Calculated properties

the N_Cu defect 1.0 Å beneath the Al-terminated (001) surface of θ-CuAl₂ (N displaced from the lattice site after relaxation) was studied in rev-vdW-DF2 (remark: this method missed its lab check on pure metals; metastable, as a structure with a displaced host atom lies lower), where its substitution energy (N taken from gaseous NH3 minus 3/2 H2, Cu returned to solid Cu) equals 0.23 eV.
Within LAK on r2SCAN geometries, a Zn atom (bonded to 4 O; 3.94 Å from the defect) at an O vacancy (charge +2; the missing O was bonded to 2 Ga and 2 Zn; nearest metals Zn at 1.8 Å, Zn at 2.5 Å, Ga at 2.5 Å, Ga at 2.6 Å and Zn at 3.5 Å) in a-InGaZnO₄ at a low density of 5.24 g/cm³ (remark: such values missed their lab check; a learned potential made the glass; includes a lasting rearrangement of the glass; the sign means little, as η is near 1) is found to have a quadrupole coupling C_Q of ⁶⁷Zn of 20.0 MHz.